First-principles data

PBE run on LiRh3 in Imm2, -1.6% biaxial strain in the (100) plane finished: volume = 13 Å³/atom
PBEsol run on NaZnAs in P4/nmm, +2.25% biaxial strain in the (001) plane finished: lattice constant a = 4.217 Å, lattice constant c = 6.938 Å, density = 4.396 g/cm³, mean distance to the nearest neighbour = 2.729 Å, shortest distance from As to its first shell of neighbours = 2.587 Å, longest distance from As to its first shell of neighbours = 2.587 Å; vs experiment: unstrained NaZnAs (C38, P4/nmm): a = 4.176, c = 7.088 Å